| Crystal | Space group | System | Functional | Remark | Result |
|---|---|---|---|---|---|
| Y$_2$GeSiO$_7$ | C2/m | - | r²SCAN | doubtful | harmonic average of the effective mass of holes over crystal directions 2.946 m₀ |
| CdMg$_4$S$_4$Te | R3m | - | GGA-PBE | - | harmonic average of the effective mass of holes over crystal directions 0.462 m₀ |
| Sr$_2$RuNbO$_6$ | I4/m | biaxially strained by +0.75% in the (001) plane | PBEsol+D3(BJ)-ATM | - | magnetization M 0.10 μ_B/atom |
| TaNbSe8 | P422 | - | MACE-MPA-0 (machine-learned potential) | - | E$_f$ -0.53 eV atom⁻¹ |
| WZrTiS$_6$ | - | two-dimensional (2D) nanosheet | r²SCAN | doubtful: it includes the strain energy of another functional's geometry | E$_f$ -1.20 eV atom⁻¹ |
| Ca2InTaO6 | I4/m | - | r²SCAN | - | conduction-band effective mass 0.70 m₀ |
| Ag$_5$PS$_4$Cl$_2$ | Amm2 | +1.12% [001]/[100] shear strain | GGA-PBEsol | - | lowest zone-center optical phonon frequency (negative if imaginary) 22.15 cm-1; average electronic part of the relative permittivity 7.000; orientationally averaged refractive index in the long-wavelength limit 2.646 |
| PbCdSe2O6 | Pm | - | GGA-PBEsol | - | cell length a 4.296 Å; unit-cell parameter b 5.519 Å; cell length c 6.468 Å; crystal density 6.577 g/cm3; average nearest-neighbor distance ⟨d$_{NN}$⟩ 1.878 Å; angle β between the conventional lattice vectors a and c 109.2 deg |
| WTiO$_4$ | Cmmm | pressurized to 4 GPa | GGA-PBEsol | - | average volume per atom 10.6 A^3/atom |
| WMo3Se8 | P-6m2 | -0.5% uniaxial strain along [1-100] | rev-vdW-DF2 | - | average volume per atom 20.9 A^3/atom |
| half-Heusler TiNiSi | - | - | GGA-PBE | - | harmonic average of the effective mass of holes over crystal directions 1.121 m₀; Voigt–Reuss–Hill shear modulus 93.70 GPa; isotropic Young's modulus in the Voigt–Reuss–Hill (VRH) scheme 235.0 GPa; C$_{11}$ 267.0 GPa; C$_{12}$ 105.1 GPa |
| ordered FeSn$_{0.5}$Si$_{0.5}$ | P$\bar{6}$m2 | pressurized to 6 GPa | CHGNet 0.3.0 (machine-learned potential) | - | average volume per atom 14.4 A^3/atom |
| NaTaS$_3$ | R3c | - | PBE0@PBE | - | calculated bandgap 2.50 eV |
| KGdC$_2$O$_6$ | C2/c | - | PBE+U | - | magnetization M 0.70 μ_B/atom |
| Ga$_3$PAs$_2$ | P3m1 | biaxially strained by -0.75% in the (0001) plane | GGA-PBE | - | E(ε) − E(0) 1.265 meV per atom; direction-averaged in-plane stress σ$_{ip}$ (positive for tension) -1.212 GPa |
| EuPbTe$_2$ | R$\bar{3}$m | uniaxially strained by +1.6% along [0001], zero transverse strain | GGA-PBE | doubtful: the gap is so narrow that the bands may be crossed or inverted | calculated bandgap 0.13 eV |